First-principles data

Within r²SCAN+rVV10, the (210) surface plane of PtSnSe in P2$_1$3, No. 198 is found to have a surface energy of 1.3 J/m².